compound	system	functional	remark	ionization potential [eV]
germanium(II) selenide (GeSe)	2D form, bilayer, 0° twist, Ge atop Se	r2SCAN	doubtful	6.09
SnZnTe2	2D form, 2L, θ = 180°, Te atop Te	HSEsol	doubtful	6.18